Calculated properties

| Crystal | System | Functional | Remark | Result |
|---|---|---|---|---|
| Ge | Tc_{Ge}, total magnetic moment 1 μB for q = 0 and 0 μB for q = -1 | DD-r2SCAN | such values missed their lab check | vertical emission energy for radiative electron capture at charge state 0 0.59 eV; vertical photoionization energy for electron emission from charge state -1 0.70 eV; vertical hole photoionization energy of the defect in charge state 0 0.12 eV |
| baddeleyite (ZrO2) | Au_{Zr}, total magnetic moment 1 μB for q = 0 and 0 μB for q = -1 | HISS | one charge is never the lowest (negative U); such values missed their lab check | vertical emission energy for radiative electron capture at charge state 0 2.90 eV; vertical photoionization energy for electron emission from charge state -1 5.94 eV |